We ran r²SCAN+rVV10 on the sodium lithium bismuth oxide Na2LiBiO4 (P4_2/mnm) and found that its calculated Eg (direct) is 1.63 eV.